Simulation summary

Crystal, Space group, Case, observed, Theory, Remark, Work function Φ [eV]
(001)-oriented iron trigallide surface, P4_2/mnm, t_film = 9.9 Å, -, DFT (PBEsol), doubtful, 4.58
(001)-oriented B1 scandium monoselenide surface, -, t_film = 13.5 Å, -, rSCAN, -, 3.12
(100)-oriented WMoN2 surface, Imm2, t_film = 4.3 Å, -, r2SCAN+rVV10, -, 4.33
PtPdGeSi, P21/m, "(010) surface, 7.2 Å film", -, DFT (r2SCAN), -, 4.77
(010)-oriented Zr4CN3 surface, C2/m, t_film = 8.1 Å, -, DFT (PBE), -, 2.49
yttrium diboride, -, "slab model of the (11-20) surface, ~12 Å thick, outermost Y replaced by Sc", -, DFT (PBEsol), -, 3.61
TaSeTe, R3m, "sheet, 2 layers", -, PBE+D3(BJ), doubtful, 5.14
(010)-oriented TiNbSi2 surface, Immm, t_film = 6.8 Å, -, DFT (PBE), -, 3.80
(111)-oriented bcc elemental iron surface, Im-3m, t_film = 4.0 Å, "work function = 4.81 eV (bcc, single crystal, (111) face, photoemission)", DFT (PBEsol), -, 4.03
(001)-oriented RuRhO4 surface, P2_1/c, t_film = 5.1 Å, -, DFT (PBE), -, 5.37
(001)-oriented cubic zirconium(III) nitride surface, -, t_film = 9.1 Å, ZrN (Fm-3m): work function = 3.9 eV, rVV10, -, 2.59
SiTiN2, R-3m, "(11-20) surface, 5.6 Å film", -, DFT (PBE), -, 4.09
(001)-oriented Co2Cu surface, P2/m, t_film = 12.1 Å, -, DFT (PBEsol), -, 5.06
(110)-oriented molybdenum tetraboride surface, Immm, t_film = 7.6 Å, -, DFT (PBEsol), -, 5.10
(11-20)-oriented IrPd2NiSi2 surface, P3m1, t_film = 7.9 Å, -, DFT (r2SCAN), -, 4.82
TiSnS3Se, Pm, "two-dimensional (2D) nanosheet, 1-layer slab", -, DFT-LDA, doubtful, 6.19
TiTaCoAl3, Amm2, "(010) surface, 7.3 Å film", -, DFT (r2SCAN), -, 4.22
(100)-oriented tetragonal diplatinum silicide surface, -, t_film = 7.9 Å, Pt2Si (I4/mmm): work function = 5.6 eV, DFT (PBE), -, 5.17
titanium(IV) selenide, -, "Sc at the Ti position in a sheet, 14.3% Sc-doped", -, DFT (r2SCAN), -, 6.03
(10-11)-oriented calcium subnitride surface, R-3m, t_film = 9.1 Å, Ca2N (R-3m): work function = 2.6 eV (plane perpendicular to the anionic electron layer), r2SCAN+D3(BJ), -, 2.38
Ni2Si, Pnma, "(010) surface, 3.7 Å film", Ni2Si (Pnma): work function = 4.9 eV, DFT (PBE), -, 4.61
MoReSe4, -, two-dimensional (2D) nanosheet, -, DFT (PBEsol), -, 4.32
GeTe, -, "(100) film, about 12 Å thick, with Cd for the outermost Ge", -, rev-vdW-DF2, -, 4.89
(010)-oriented MoPt2-type VPt2 surface, Immm, t_film = 7.6 Å, -, DFT (PBE), -, 4.43
CoCuSi2, -, "slab model of the (010) surface, around 11 Å in thickness, indices relative to the ordered structure's axes, outermost Cu exchanged for Au", -, DFT (r2SCAN), -, 4.22
CaSi2, -, "(11-20) film, about 8 Å thick, with Sr for the outermost Ca", -, DFT (r2SCAN), -, 3.36
(110)-oriented LiFe2ZnAs2 surface, Pmma, t_film = 3.8 Å, -, rVV10, doubtful, 4.44
(11-20)-oriented Pt3NiAl6 surface, P3m1, t_film = 8.3 Å, -, DFT (PBE), -, 4.68
(11-20)-oriented GaInN2 surface, R-3m, t_film = 4.8 Å, -, DFT (PBE), -, 4.70
(010)-oriented Pt2GeSi surface, P2_1/m, t_film = 7.3 Å, -, DFT-LDA, -, 4.87
(100)-oriented RuNiGe2 surface, P2_1, t_film = 4.7 Å, -, DFT (PBEsol), -, 4.55
HfSeTe, P3m1, "two-dimensional (2D) nanosheet, 3L", -, DFT (PBE), doubtful, 4.92